First-principles data

LDA gives a neutral F interstitial in K2IrF6 (potassium hexafluoroiridate(IV)) (space group P-3m1) (27-site supercell, all Δμ = 0 relative to the elemental phases) (remark: doubtful: it includes the strain energy of another functional's geometry) an energy of formation of -1.17 eV.

PET-OMAD-S (machine-learned potential) predicts that a neutral Au-site vacancy (next to 4 Au and 8 Pd) in AlAu3Pd4 (space group I4/mmm) (32-site supercell, all Δμ = 0 relative to the elemental phases) has an energy of formation of 1.44 eV.

PET-OMat-S (machine-learned potential) gives neutral antisite Ge on the Te sublattice (site 4 of 4) in Sn2Ge3SeTe4 (space group Cm) (30-site supercell, all Δμ = 0 relative to the elemental phases) (remark: doubtful: it includes the strain energy of another functional's geometry) an energy of formation of 1.22 eV.

HSE06 predicts that a neutral Se interstitial in Y8P3Se4S (space group R-3m) (32-site supercell, all Δμ = 0 relative to the elemental phases) (remark: doubtful: it includes the strain energy of another functional's geometry) has an energy of formation of 2.20 eV.

HSE06 predicts that neutral Cu at an interstitial site in Pb6STe5 (space group P-1) (24-site supercell, all Δμ = 0 relative to the elemental phases) (remark: doubtful: it includes the strain energy of another functional's geometry) has an energy of formation of 0.99 eV.

GGA-PBEsol gives a neutral Zn-site vacancy (8-fold site) in Al2Zn9Y3 (space group C2/m) (28-site supercell, all Δμ = 0 relative to the elemental phases) an energy of formation of 1.79 eV.

r²SCAN predicts that a neutral Na interstitial in NaSrVF6 (space group P312) (27-atom cell, from the pure elements) has an energy of formation of -1.06 eV.

HSE06 predicts that a neutral Rh interstitial in RhBa4O (space group P2/m) (24-site supercell, all Δμ = 0 relative to the elemental phases) (remark: doubtful: it includes the strain energy of another functional's geometry) has an energy of formation of -0.30 eV.

r2SCAN+D3(BJ)-ATM gives a neutral C interstitial in Ti3Pd5 (space group Ibam) (32-atom cell, Pd-rich) an energy of formation of 0.06 eV.

PET-OMAD-S (machine-learned potential) predicts that neutral Li at an interstitial site in Ga5BAs6 (space group Cm) (72-site supercell, all Δμ = 0 relative to the elemental phases) has an energy of formation of -0.45 eV.

LAK predicts that a neutral As-site vacancy in Ca5As4P4 (space group C2/m) (26-site supercell, all Δμ = 0 relative to the elemental phases) (remark: doubtful: it includes the strain energy of another functional's geometry) has an energy of formation of 2.13 eV.

r2SCAN+rVV10 gives a neutral Se interstitial in Zn8SSe7 (space group P1) (32-site supercell, all Δμ = 0 relative to the elemental phases) an energy of formation of 2.41 eV.

AM05 gives a neutral As-on-Al antisite (site 2 of 2) in AlBAs2 (space group R3m) (72-atom cell, from the pure elements) (remark: doubtful: it includes the strain energy of another functional's geometry) an energy of formation of 1.77 eV.

r2SCAN+D3(BJ) gives a neutral Mg-site vacancy in Y2MgN (space group P6_3/mmc) (32-site supercell, all Δμ = 0 relative to the elemental phases) an energy of formation of 1.49 eV.

r2SCAN+D3(BJ) gives a neutral P-site vacancy (site 2 of 2) in In6P2As3Sb (space group P1) (24-site supercell, all Δμ = 0 relative to the elemental phases) an energy of formation of 2.60 eV.

HSE06 gives neutral antisite Br on the Cl sublattice in Tl2SeCl2Br4 (space group I4/m) (36-site supercell, all Δμ = 0 relative to the elemental phases) (remark: doubtful: it includes the strain energy of another functional's geometry) an energy of formation of 0.25 eV.

r2SCAN+D3(BJ)-ATM predicts that a neutral Zr-site vacancy in GaZnZr4 (space group P4/mcc) (24-site supercell, all Δμ = 0 relative to the elemental phases) (remark: doubtful: it includes the strain energy of another functional's geometry) has an energy of formation of 3.48 eV.

GGA-PBEsol gives a neutral Cu-site vacancy in Cu2CeSi2 (space group I4/mmm) (25-site supercell, all Δμ = 0 relative to the elemental phases) an energy of formation of 1.29 eV.

BEEF-vdW gives a neutral Au-site vacancy in ZnAuRh2Ba4 (space group P-6m2) (32-site supercell, all Δμ = 0 relative to the elemental phases) (remark: doubtful: it includes the strain energy of another functional's geometry) an energy of formation of 0.81 eV.

LDA gives neutral antisite Mg on the Al sublattice in AlMg2Ca3 (space group P2/m) (48-site supercell, all Δμ = 0 relative to the elemental phases) (remark: doubtful: it includes the strain energy of another functional's geometry) an energy of formation of 0.16 eV.

rVV10 predicts that a neutral Ta-site vacancy in ScTaO4 (scandium orthotantalate) (space group P2/m) (24-site supercell, all Δμ = 0 relative to the elemental phases) (remark: doubtful: the cell, or its vacuum, may be too small for this result) has an energy of formation of 13.31 eV.

r²SCAN predicts that a neutral Nb-site vacancy in ZnNbTi2 (space group P4/mmm) (32-site supercell, all Δμ = 0 relative to the elemental phases) has an energy of formation of 2.04 eV.

GGA-PBEsol predicts that neutral O at an interstitial site in Sn2CuPt9 (space group P4/mmm) (24-site supercell, all Δμ = 0 relative to the elemental phases) has an energy of formation of 1.68 eV.

BEEF-vdW predicts that a neutral K-site vacancy (16-fold site) in TaK7As4 (space group Pmn2_1) (24-site supercell, all Δμ = 0 relative to the elemental phases) (remark: doubtful: it includes the strain energy of another functional's geometry) has an energy of formation of 0.72 eV.

HSE06 gives a neutral In vacancy in La3IrIn3Sn2 (space group P31m) (27-atom cell, from the pure elements) (remark: doubtful: it includes the strain energy of another functional's geometry) an energy of formation of 1.67 eV.

HSE06 predicts that a neutral Li-on-Na antisite in Na2LiRhH6 (space group P-3m1) (60-atom cell, from the pure elements) (remark: doubtful: it includes the strain energy of another functional's geometry) has an energy of formation of -0.07 eV.

rev-vdW-DF2 gives a neutral Sn vacancy in Sr3RhIn3Sn2 (space group P31m) (27-atom cell, from the pure elements) (remark: doubtful: it includes the strain energy of another functional's geometry) an energy of formation of 0.98 eV.

HSE06 gives neutral F at an interstitial site in Zn5MgO6 (space group Pm) (24-site supercell, all Δμ = 0 relative to the elemental phases) (remark: doubtful: it includes the strain energy of another functional's geometry) an energy of formation of 1.02 eV.

SevenNet-0 (machine-learned potential) predicts that neutral H at an interstitial site in Al8Fe4U (space group C2/m) (26-site supercell, all Δμ = 0 relative to the elemental phases) has an energy of formation of -0.23 eV.

PET-MAD-S 1.6 (machine-learned potential) predicts that a neutral Se-site vacancy (6-fold site) in Ge7SSe2Te4 (space group Cm) (42-site supercell, all Δμ = 0 relative to the elemental phases) has an energy of formation of 2.25 eV.

LDA predicts that neutral antisite Ni on the Se sublattice in a sheet of NiSe2 (nickel diselenide) (selenium-rich, 36 atoms/cell) (remark: doubtful: it includes the strain energy of another functional's geometry) has an energy of formation of 2.16 eV.

GGA-PBEsol predicts that a neutral Zr-site vacancy in ZrAsS (space group C2/m) (30-site supercell, all Δμ = 0 relative to the elemental phases) has an energy of formation of 6.08 eV.